Simulation summary

Task: estimate the hybrid DFT (HSE06) result for the Al–Cl complex (Al$_\text{Si}$–Cl$_\text{C}$) in 4H-silicon carbide.
Answer: total magnetic moment in charge state +2 0 Bohr magnetons, total magnetic moment in charge state +1 1 Bohr magnetons, total magnetic moment in charge state 0 0 Bohr magnetons, total magnetic moment in charge state -1 1 Bohr magnetons and total magnetic moment in charge state -2 0 Bohr magnetons

Task: estimate the hybrid DFT (HSE06) result for the N–Si complex (N$_\text{O}$–Si$_\text{Hf}$) in m-hafnia (remark: N_O–Si_Hf(+4) has rearranged away from the named sites).
Answer: total magnetic moment in charge state +4 1 Bohr magnetons